Simulation summary

## α-quartz silica (P3$_2$21, #154), $\mathrm{Sn_{Si}}$ defect, charge -1, spin 1/2, about C1 symmetry, nucleus: O with 1 Si at 1.59 Å and 1 Sn at 2.07 Å, 2.07 Å from the atom with the most spin
DD-PBE0 on HSE06 geometries results
remark: a lower, rearranged state exists
¹⁷O A$_{iso}$: -124 MHz
axial component of the ¹⁷O hyperfine tensor, (A∥ − A$_{iso}$)/2: -31.7 MHz
C$_Q$(¹⁷O): 3.70 MHz
spin density integrated over the atom's Voronoi cell: 0.187 electrons